{"compound": "amorphous InGaO_x (In/Ga = 1/2)", "system": "Ga atom (neighbours O at 1.79, 1.89 and 1.90 Å; H at 1.53 Å; nearest metal Ga at 3.06 Å; 1.53 Å from the defect) at interstitial H (charge -1; as H on metal; nearest metals Ga at 1.5 Å, Ga at 1.9 Å, Ga at 2.8 Å, In at 3.0 Å and Ga at 3.1 Å)", "method": "r2SCAN ΔSCF", "remark": "not checked against measurements; a learned potential made the glass; usually not the lowest form at this charge; without the cell's charged background, about 0.2 eV higher per unit of positive charge", "Ga 2p XPS binding energy shift vs. the mean over Ga atoms in the defect-free film [eV]": 0.05}
{"compound": "amorphous In-Ga oxide (In:Ga = 1:5)", "system": "Ga atom (neighbours O at 1.89, 1.90 and 1.92 Å; H at 1.54 Å; nearest metal Ga at 3.10 Å; 1.54 Å from the defect) at interstitial H (charge -1; as H on metal; nearest metals Ga at 1.5 Å, In at 2.5 Å, Ga at 2.8 Å, Ga at 2.9 Å and Ga at 3.2 Å)", "method": "LAK ΔSCF on r2SCAN geometries", "remark": "not checked against measurements; a learned potential made the glass; usually not the lowest form at this charge; without the cell's charged background, about 0.2 eV higher per unit of positive charge", "Ga 2p XPS binding energy shift vs. the mean over Ga atoms in the defect-free film [eV]": -0.10}